Calculated properties

| Compound | System | Theory | Remark | Thermochemical threshold at 0 K [eV] |
|---|---|---|---|---|
| dissociative electron capture by gaseous ZrOBr to give ZrBr⁻ and atomic oxygen | - | B2GP-PLYP-D3(BJ)//ωB97X-D3(BJ) | not checked against measurements; spin-contaminated | 6.93 |
| gas-phase ion-pair formation e⁻ + SiMe3(OCH2CF3) → SiMe2(OCH2CF3)⁺ (rearranged) + CH3⁻ + e⁻ | - | PBE0-D3(BJ)//ωB97X-D3(BJ) | not checked against measurements | 9.95 |
| gas-phase dissociative ionization e⁻ + AlH(nBu) → AlH + nBu⁺ (rearranged) + 2 e⁻ | - | B2GP-PLYP-D3(BJ)//ωB97X-D3(BJ) | not checked against measurements | 8.81 |
| gas-phase dissociative ionization e⁻ + BEtCl2 → BEtCl⁺ + Cl + 2 e⁻ | - | PBE0-D3(BJ)//ωB97X-D3(BJ) | not checked against measurements | 11.80 |
| dissociative electron ionisation of an isolated GeHCl2 molecule into GeCl2⁺, atomic hydrogen and 2 outgoing electrons | - | PBE0-D3(BJ)//ωB97X-D3(BJ) | not checked against measurements | 11.32 |
| gas-phase dissociative electron attachment e⁻ + YMeCl2 → YCl2 + CH3⁻ | - | r2SCAN-D4//ωB97X-D3(BJ) | not checked against measurements | 2.85 |
| gas-phase dissociative ionization e⁻ + Zr(MeCp)Me(OMe) → ZrMe(OMe)⁺ + MeCp + 2 e⁻ | - | ωB97M-V//ωB97X-D3(BJ) | not checked against measurements | 10.51 |
| the gas-phase dissociative ionization e⁻ + MoCl4(NCMe)2 → MoCl3(NCMe)2⁺ + Cl + 2 e⁻ | NCMe: acetonitrile | ωB97M-V//ωB97X-D3(BJ) | not checked against measurements | 8.89 |
| the gas-phase dissociative electron attachment e⁻ + Hf(SMe)4 → Hf(SMe)3⁻ + SMe | - | ωB97M-V//ωB97X-D3(BJ) | not checked against measurements; a ground state's spin is unsure | 3.24 |
| the gas-phase ion-pair formation e⁻ + HfCl3(OiPr) → HfCl3⁻ + OiPr⁺ (rearranged) + e⁻ | - | ωB97M-V//ωB97X-D3(BJ) | not checked against measurements | 9.68 |
| the gas-phase dissociative electron attachment e⁻ + TiEt → Ti⁻ + C2H5 | - | ωB97M-V//ωB97X-D3(BJ) | not checked against measurements | 1.75 |
| dissociative electron ionisation of an isolated SnH(NH2) molecule into Sn(NH2)⁺, atomic hydrogen and 2 outgoing electrons | - | B2GP-PLYP-D3(BJ)//ωB97X-D3(BJ) | not checked against measurements | 9.17 |